ωB97X-D3(BJ) predicts that gaseous MnCp(CO)(N2)⁺ (sextet, cation of: carbonyl(cyclopentadienyl)(dinitrogen)manganese) (remark: a ground state's spin is unsure) has a spin population (Hirshfeld) of coordinated CO of 0.10 and a Hirshfeld spin population on the dinitrogen ligand of 0.06.